Relaxed structures from a DFT study of interstitial Cu at the Al core of the 90° Shockley partial in AlAs (F-43m)

They can include metastable forms and reference structures, such as a clean host or a free molecule. Learned potentials proposed many of the starting structures, and made any amorphous part.

The defect in the dipole's cell (Al288As288Cu, charge +1), relaxed in r2SCAN:
577
Lattice="19.6482 -19.728 0.0167 22.0094 19.728 -0.0284 0 0 16.0645" pbc="T T T"
As 20.413 -16.85 0.03
Al 22.706 -16.006 0.041
As 15.679 -13.563 0.018
As 22.619 -13.548 0.021
Al 18.005 -12.737 0.019
Al 24.908 -12.689 0.01
As 10.997 -10.253 0.029
As 17.984 -10.274 0.006
Al 20.306 -9.45 0.004
Al 29.544 -6.218 0.013
Al 8.736 -5.982 0.029
As 29.61 -3.749 0.009
Al 3.809 -2.842 0.035
Al 1.069 0.421 0.04
As 35.465 2.832 0.015
Al 37.792 3.705 -0.003
As 30.652 6.131 0.04
As 23.649 6.195 -0.01
Al 25.981 7.027 0.002
Al 32.989 6.981 0.01
As 19.058 9.429 -0.003
As 26.038 9.503 0.002
Al 14.459 10.207 0.017
Al 21.361 10.275 -0.007
Al 28.371 10.36 0.017
As 21.327 12.737 -0.007
As 28.394 12.863 0.006
Al 16.723 13.475 -0.006
Al 23.636 13.573 -0.005
As 23.512 16.032 -0.01
Al 18.882 16.825 -0.017
As 8.684 -3.386 0.056
Cu 9.584 -1.085 0.105
As 3.401 -0.402 0.121
As 7.565 2.981 0.052
Al 30.633 3.646 0.099
As 14.434 12.653 0.066
Al 31.925 -3.023 0.227
Al 7.869 0.569 0.394
As 32.476 -0.613 0.745
Al 10.645 0.54 1.564
As 34.775 -0.621 1.757
As 28.856 -0.468 1.934
Al 24.381 0.438 1.919
As 10.872 2.949 1.929
As 16.963 -16.848 2.027
Al 19.274 -16.014 2.039
As 19.168 -13.558 2.027
As 26.037 -13.482 2.021
Al 14.481 -12.769 2.028
Al 21.477 -12.731 2.03
As 14.486 -10.289 2.019
As 21.453 -10.273 2.012
As 28.333 -10.265 1.994
Al 16.823 -9.458 2.016
Al 30.653 -9.529 1.999
Al 9.833 -9.379 2.035
Al 23.759 -9.443 2.011
As 30.648 -7.094 2.006
As 16.877 -6.988 2.008
As 23.797 -6.987 1.998
As 9.867 -6.869 2.041
Al 19.214 -6.165 2.001
Al 26.106 -6.18 1.997
Al 12.246 -6.133 1.98
As 12.367 -3.673 1.96
As 19.355 -3.702 1.995
As 26.207 -3.717 1.987
As 5.034 -3.64 2.045
Al 35.152 -3.054 2.017
Al 14.755 -2.867 1.976
Al 21.691 -2.86 1.985
Al 28.512 -2.93 2.008
As 15.12 -0.427 1.954
As 22.032 -0.408 1.966
Al 17.459 0.403 1.966
Al 39.304 0.428 1.987
As 4.176 2.899 2.043
As 17.736 2.854 1.974
As 24.695 2.889 1.977
Al 34.193 3.591 2.026
Al 13.194 3.699 1.952
Al 20.052 3.699 1.979
Al 27.061 3.697 1.994
Al 6.426 3.812 2.038
As 34.147 6.089 2.008
As 13.267 6.15 1.976
As 20.168 6.157 1.992
As 27.144 6.169 2.004
Al 15.576 6.945 1.991
Al 8.694 7.026 1.964
Al 22.482 7.004 1.996
Al 29.487 6.983 2.049
As 15.602 9.395 2.017
As 22.527 9.466 2.001
As 29.522 9.476 2.024
Al 17.898 10.231 2.004
Al 24.846 10.305 2.006
As 17.866 12.688 2.011
As 24.828 12.77 2.002
Al 20.155 13.538 2.001
Al 27.149 13.628 2.012
As 20.032 15.998 1.993
Al 22.317 16.849 1.997
As 21.969 19.303 2.017
Al 32.939 -6.316 2.115
Al 7.338 -2.699 2.104
Al 4.484 0.45 2.16
As 31.761 2.79 2.153
As 32.895 -3.879 2.261
As 6.799 -0.304 2.384
Al 31.083 0.417 2.475
As 11.652 -0.387 3.669
Al 11.163 -2.777 3.937
As 38.104 -0.429 3.938
Al 27.709 0.424 3.889
Al 35.73 0.415 3.896
As 15.676 -13.572 4.032
As 22.614 -13.555 4.045
Al 18.003 -12.745 4.034
Al 24.908 -12.719 4.048
As 10.994 -10.262 4.037
As 17.988 -10.284 4.02
As 24.881 -10.273 4.024
Al 20.309 -9.457 4.02
Al 27.187 -9.487 4.007
Al 13.332 -9.427 4.027
As 20.358 -6.997 4.005
As 27.192 -7.048 4.006
As 13.373 -6.946 4.019
Al 29.508 -6.341 4.014
Al 22.673 -6.162 4.005
Al 15.726 -6.139 4.015
As 29.501 -3.919 3.998
As 36.282 -3.783 4.048
As 15.846 -3.67 4.025
As 22.804 -3.702 3.992
Al 3.778 -2.861 4.05
Al 18.216 -2.864 4.002
Al 25.118 -2.874 3.991
As 18.527 -0.414 4.007
As 25.409 -0.416 3.958
Al 13.977 0.409 3.952
Al 20.89 0.423 3.981
As 28.211 2.85 4.024
As 14.297 2.855 3.953
As 21.194 2.875 3.983
As 35.443 2.858 4.016
Al 16.606 3.678 3.98
Al 23.528 3.715 3.985
Al 37.787 3.696 4.001
Al 9.806 3.813 3.985
As 16.708 6.134 4
As 9.839 6.247 3.966
As 23.644 6.179 3.998
Al 12.149 6.991 3.985
Al 19.015 6.965 3.999
Al 25.974 7.011 4.009
Al 32.988 6.971 4.021
As 12.151 9.431 3.999
As 19.052 9.421 4.008
As 26.024 9.484 4.012
Al 14.464 10.191 4.033
Al 21.354 10.266 4.008
Al 28.354 10.334 4.027
As 21.318 12.725 4.008
As 28.362 12.822 4.016
Al 16.723 13.487 4.027
Al 23.624 13.559 4.008
As 23.49 16.015 4.006
Al 18.877 16.845 3.992
As 20.414 -16.85 4.053
Al 22.708 -16.008 4.072
Al 8.68 -5.99 4.051
As 8.692 -3.471 4.057
As 3.352 -0.423 4.124
Al 1.056 0.423 4.058
As 7.514 3.043 4.054
Al 30.619 3.638 4.148
As 30.645 6.123 4.081
As 14.45 12.628 4.081
Al 31.711 -3.046 4.263
Al 7.934 0.644 4.391
As 31.196 -0.625 4.796
Al 10.286 0.601 5.435
As 28.884 -0.616 5.769
As 34.805 -0.484 5.937
As 10.951 2.931 5.939
As 16.943 -16.859 6.042
As 19.16 -13.569 6.046
Al 14.514 -12.734 6.041
As 14.503 -10.268 6.028
As 21.447 -10.284 6.032
As 28.337 -10.269 6.016
Al 16.836 -9.451 6.025
Al 23.752 -9.454 6.032
Al 30.652 -9.514 6.029
Al 9.83 -9.395 6.046
As 30.647 -7.073 6.041
As 16.891 -6.989 6.009
As 23.786 -7.002 6.017
As 9.844 -6.9 6.045
Al 19.223 -6.165 6.01
Al 26.094 -6.211 6.016
Al 12.196 -6.068 6.019
As 26.171 -3.759 6.007
As 5.001 -3.692 6.044
As 19.367 -3.707 5.996
As 12.25 -3.576 6.011
Al 28.478 -3.038 5.994
Al 35.128 -2.951 6.039
Al 21.698 -2.862 5.999
Al 14.666 -2.804 6.027
As 22.027 -0.412 5.98
Al 17.345 0.413 6.011
Al 24.351 0.447 5.977
Al 39.274 0.415 5.968
As 17.733 2.857 5.986
As 24.673 2.895 6
Al 13.239 3.725 5.972
Al 20.052 3.693 5.99
Al 27.028 3.714 6.008
As 13.281 6.173 5.986
As 20.166 6.154 6.005
As 27.13 6.177 6.023
As 34.192 6.166 6.03
Al 8.702 7.018 5.991
Al 15.587 6.962 6.014
Al 22.48 6.992 6.007
As 15.609 9.408 6.04
As 22.518 9.453 6.015
As 29.511 9.475 6.039
Al 17.908 10.23 6.018
Al 24.835 10.282 6.02
As 17.879 12.681 6.024
As 24.802 12.744 6.017
Al 20.161 13.548 6.015
Al 27.119 13.581 6.021
As 20.034 16.011 6.005
Al 22.32 16.856 6.016
As 21.968 19.31 6.034
Al 19.262 -16.027 6.059
As 26.049 -13.51 6.066
Al 21.471 -12.742 6.053
Al 32.948 -6.308 6.102
Al 7.31 -2.796 6.071
As 14.94 -0.351 6.082
Al 4.436 0.424 6.136
As 4.193 2.884 6.064
Al 34.267 3.7 6.057
Al 6.457 3.773 6.092
Al 29.472 6.995 6.065
As 32.912 -3.866 6.193
As 6.705 -0.41 6.239
As 31.937 2.837 6.174
Al 32.592 0.456 6.491
As 10.192 -0.418 7.712
Al 10.843 -2.793 7.936
As 25.57 -0.409 7.922
Al 27.95 0.429 7.9
Al 35.951 0.398 7.903
As 17.988 -10.282 8.034
As 24.9 -10.251 8.042
Al 20.308 -9.454 8.037
Al 27.208 -9.452 8.025
Al 13.33 -9.433 8.031
As 13.379 -6.958 7.999
As 20.361 -6.993 8.019
As 27.235 -6.998 8.027
Al 15.732 -6.156 8.008
Al 22.675 -6.156 8.022
Al 29.546 -6.222 8.044
As 29.61 -3.751 8.041
As 36.278 -3.803 8.027
As 15.869 -3.699 7.982
As 22.817 -3.693 8.006
Al 18.229 -2.871 7.996
Al 25.134 -2.857 8.006
As 18.581 -0.427 7.955
As 38.25 -0.439 8.007
Al 20.902 0.427 7.971
As 21.193 2.878 8
As 28.241 2.87 7.995
As 14.402 3.011 7.988
Al 23.523 3.721 8.008
Al 37.79 3.699 8.033
Al 9.871 3.773 7.961
Al 16.686 3.756 8.001
As 9.848 6.214 7.984
As 16.754 6.195 8.02
As 23.634 6.179 8.02
Al 12.156 6.981 7.999
Al 19.051 7.003 8.018
Al 25.964 6.997 8.033
Al 32.987 6.98 8.041
As 12.157 9.418 8.011
As 19.07 9.453 8.03
As 26.002 9.461 8.033
Al 14.46 10.21 8.05
Al 21.37 10.286 8.025
Al 28.328 10.289 8.049
As 21.328 12.745 8.026
As 28.303 12.755 8.036
Al 16.725 13.476 8.027
Al 23.635 13.574 8.028
As 23.514 16.032 8.023
Al 18.884 16.825 8.02
As 20.424 -16.854 8.069
Al 22.722 -16.02 8.086
As 15.679 -13.57 8.05
As 22.627 -13.559 8.062
Al 18.005 -12.743 8.053
Al 24.917 -12.701 8.065
As 10.991 -10.257 8.059
Al 8.614 -6.12 8.061
As 8.522 -3.665 8.075
Al 3.814 -2.852 8.068
Al 1.09 0.419 8.094
As 35.461 2.833 8.05
As 7.621 2.879 8.056
Al 30.631 3.644 8.13
As 30.649 6.128 8.072
As 14.435 12.656 8.099
As 3.431 -0.408 8.187
Al 7.919 0.407 8.182
Al 13.97 0.611 8.206
Al 31.925 -3.025 8.259
As 32.47 -0.614 8.778
Al 11.663 0.619 9.357
As 34.767 -0.621 9.792
As 12.283 -3.582 9.872
Al 24.396 0.438 9.936
As 14.487 -10.297 10.034
As 21.455 -10.275 10.045
As 28.337 -10.275 10.026
Al 16.824 -9.465 10.037
Al 30.654 -9.529 10.033
Al 23.759 -9.441 10.045
As 30.648 -7.095 10.04
As 16.884 -7 10.015
As 23.798 -6.984 10.032
Al 19.217 -6.168 10.021
Al 26.106 -6.177 10.029
Al 12.208 -6.069 9.976
As 19.369 -3.707 9.999
As 26.206 -3.714 10.02
Al 21.7 -2.856 10.005
Al 28.512 -2.93 10.04
Al 14.73 -2.827 9.971
As 28.849 -0.467 9.965
As 15.3 -0.432 9.985
As 22.055 -0.406 9.963
Al 17.573 0.408 10.001
Al 39.318 0.43 10.028
As 10.971 2.935 9.951
As 17.771 2.868 10.007
As 24.697 2.889 10.007
Al 20.074 3.709 10.016
Al 27.062 3.694 10.026
Al 13.237 3.795 9.979
As 34.143 6.089 10.042
As 13.298 6.228 10.021
As 20.182 6.167 10.025
As 27.142 6.164 10.038
Al 8.708 7.014 9.991
Al 15.607 6.985 10.029
Al 22.49 7.008 10.031
As 22.528 9.469 10.035
Al 17.913 10.251 10.04
Al 24.844 10.301 10.041
As 17.875 12.705 10.046
As 24.82 12.766 10.04
Al 20.165 13.549 10.038
Al 27.14 13.609 10.048
As 20.044 16.007 10.029
Al 22.331 16.853 10.034
As 16.97 -16.848 10.061
Al 19.282 -16.017 10.073
As 19.17 -13.561 10.06
As 26.067 -13.542 10.053
Al 14.478 -12.774 10.054
Al 21.479 -12.734 10.062
Al 9.833 -9.39 10.074
As 9.853 -6.894 10.065
Al 32.939 -6.316 10.149
As 5.043 -3.654 10.08
Al 35.151 -3.053 10.051
Al 7.37 -2.777 10.123
As 4.229 2.872 10.072
Al 34.188 3.591 10.06
Al 6.5 3.733 10.054
Al 29.486 6.976 10.084
As 15.618 9.428 10.053
As 29.519 9.463 10.058
As 21.99 19.306 10.066
Al 4.665 0.431 10.163
As 31.757 2.79 10.187
As 32.893 -3.879 10.295
As 7.064 -0.332 10.352
Al 31.077 0.418 10.508
As 11.828 -0.375 11.662
Al 11.226 -2.749 11.929
Al 14.139 0.385 11.95
Al 27.705 0.425 11.923
Al 35.728 0.417 11.927
As 17.986 -10.282 12.048
As 24.885 -10.283 12.048
Al 20.306 -9.454 12.048
Al 27.187 -9.487 12.034
Al 13.335 -9.434 12.033
As 13.382 -6.957 11.983
As 20.355 -6.993 12.033
As 27.19 -7.048 12.037
Al 29.507 -6.341 12.047
Al 15.738 -6.161 12.018
Al 22.669 -6.155 12.035
As 29.498 -3.919 12.032
As 15.883 -3.702 11.977
As 22.801 -3.695 12.021
Al 18.248 -2.869 12.003
Al 25.116 -2.869 12.023
As 18.67 -0.431 12.009
As 25.404 -0.411 11.992
As 38.104 -0.428 11.969
Al 20.983 0.427 12.006
As 14.324 2.858 11.971
As 21.218 2.884 12.02
As 35.442 2.86 12.047
Al 16.625 3.684 12.006
Al 23.545 3.725 12.02
Al 37.787 3.697 12.03
Al 9.862 3.794 11.976
As 16.726 6.142 12.033
As 9.855 6.234 11.991
As 23.654 6.188 12.034
Al 12.156 7.009 12.025
Al 19.03 6.974 12.032
Al 25.982 7.019 12.043
As 12.152 9.445 12.04
As 19.062 9.43 12.042
As 26.032 9.493 12.046
Al 21.364 10.276 12.044
As 21.33 12.736 12.045
Al 23.638 13.571 12.048
As 23.516 16.029 12.044
Al 18.88 16.848 12.025
As 20.436 -16.85 12.08
Al 22.734 -16.018 12.088
As 15.675 -13.571 12.06
As 22.624 -13.563 12.069
Al 18.002 -12.743 12.062
Al 24.92 -12.733 12.059
As 10.995 -10.262 12.076
Al 8.7 -5.982 12.074
As 36.284 -3.779 12.081
As 8.738 -3.463 12.102
Al 3.813 -2.854 12.084
As 3.474 -0.404 12.13
Al 1.137 0.428 12.075
As 28.21 2.851 12.059
As 7.59 2.965 12.092
As 30.645 6.124 12.118
Al 32.988 6.971 12.058
Al 14.467 10.199 12.069
Al 28.362 10.343 12.057
As 14.452 12.635 12.117
As 28.377 12.833 12.051
Al 16.726 13.492 12.062
Al 30.617 3.638 12.183
Al 31.707 -3.046 12.297
Al 8.117 0.58 12.496
As 31.191 -0.624 12.83
Al 10.549 0.584 13.505
As 28.879 -0.615 13.803
As 12.395 -3.682 13.919
As 14.502 -10.264 14.049
As 28.336 -10.267 14.043
As 16.889 -6.988 14.034
As 23.781 -6.998 14.046
Al 19.221 -6.164 14.04
Al 26.09 -6.209 14.047
Al 12.254 -6.139 14.01
As 26.165 -3.756 14.04
As 19.367 -3.704 14.023
Al 28.473 -3.037 14.028
Al 14.783 -2.867 13.999
Al 21.7 -2.858 14.033
As 34.802 -0.484 13.966
As 15.221 -0.436 13.977
As 22.047 -0.409 14.038
Al 17.536 0.409 13.997
Al 39.289 0.419 13.983
Al 24.364 0.451 14.024
As 17.752 2.862 14.018
As 24.681 2.901 14.039
As 10.946 2.97 13.983
Al 13.24 3.72 13.977
Al 20.068 3.704 14.026
Al 27.033 3.722 14.045
As 13.29 6.168 14.02
As 20.177 6.163 14.04
Al 8.703 7.019 14.003
Al 15.592 6.96 14.041
Al 22.491 7.004 14.043
Al 20.163 13.551 14.049
As 20.04 16.014 14.036
Al 22.327 16.86 14.045
As 21.991 19.316 14.03
As 16.948 -16.855 14.069
Al 19.267 -16.024 14.08
As 19.16 -13.565 14.074
As 26.054 -13.514 14.08
Al 14.515 -12.731 14.069
Al 21.471 -12.738 14.073
As 21.444 -10.28 14.06
Al 16.837 -9.45 14.055
Al 23.75 -9.452 14.052
Al 30.65 -9.509 14.067
Al 9.837 -9.381 14.087
As 30.646 -7.07 14.077
As 9.875 -6.871 14.075
Al 32.947 -6.306 14.136
As 5.046 -3.652 14.088
Al 35.127 -2.949 14.07
Al 7.354 -2.723 14.097
As 4.2 2.89 14.094
Al 34.268 3.7 14.089
Al 6.465 3.769 14.084
As 27.136 6.188 14.058
As 34.194 6.166 14.064
Al 29.477 7.008 14.102
As 15.612 9.407 14.074
As 22.532 9.466 14.051
As 29.52 9.494 14.074
Al 17.91 10.23 14.051
Al 24.852 10.303 14.055
As 17.882 12.681 14.057
As 24.833 12.767 14.056
Al 27.155 13.619 14.057
As 32.911 -3.865 14.225
Al 4.505 0.439 14.184
As 31.937 2.838 14.207
As 6.819 -0.331 14.362
Al 32.59 0.457 14.523
As 11.813 -0.354 15.591
Al 27.949 0.43 15.939
Al 35.955 0.398 15.927
As 13.398 -6.977 16.036
Al 15.747 -6.168 16.048
As 15.889 -3.708 16.03
As 22.808 -3.692 16.045
Al 18.246 -2.877 16.036
Al 25.129 -2.857 16.043
Al 11.387 -2.81 15.951
As 18.59 -0.43 16.033
As 25.568 -0.409 15.971
As 38.256 -0.438 16.022
Al 14.133 0.434 15.957
Al 20.911 0.429 16.032
As 14.312 2.879 16.004
As 21.198 2.882 16.039
As 28.243 2.872 16.031
Al 16.626 3.684 16.028
Al 23.53 3.733 16.045
Al 9.827 3.819 15.985
As 16.72 6.137 16.048
As 9.839 6.247 16.014
Al 12.157 6.975 16.027
Al 19.025 6.971 16.049
As 12.158 9.413 16.045
As 24.895 -10.242 16.063
Al 27.206 -9.45 16.052
Al 13.343 -9.447 16.065
As 20.353 -6.987 16.056
As 27.233 -6.997 16.056
Al 22.671 -6.156 16.056
As 36.278 -3.804 16.057
